At the hybrid DFT (HSE06) level, Ti at an interstitial site in germanium-I (at the measured lattice, charge +2, spin 1, about C3v symmetry, nucleus: Ge with 4 Ge at 2.45 to 2.57 Å and 1 Ti at 2.83 Å, 2.83 Å from the atom with the most spin, mean of 3 alike) (remark: the isotropic part lacks core polarization) shows a ⁷³Ge hyperfine principal value A_1 (ordered by increasing magnitude) of 0.83 MHz, a germanium-73 hyperfine tensor eigenvalue with the middle absolute value of 2.46 MHz and a ⁷³Ge principal hyperfine coupling constant (largest in magnitude) of 2.90 MHz.